According to HSE06 hybrid DFT, HgMg3TeSe3 (space group R3m) (remark: doubtful: it includes the strain energy of another functional's geometry) has an excess enthalpy over a mechanical mixture of P-43m HgMg3Se4 and P-43m HgMg3Te4 of 13.90 meV atom⁻¹.
At the SevenNet-l3i5 (machine-learned potential) level, Ca2Cd3Se4Te (space group Cm) shows a bulk elastic modulus of 52 GPa.
According to SevenNet-0 (machine-learned potential), K3Ag3Bi2 (space group R-3m) has an atomic volume of 33.6 Å^3/atom.
According to RS-DDH, Sc6InYN8 (space group R3m) has a calculated minimum vertical band gap of 1.842 eV.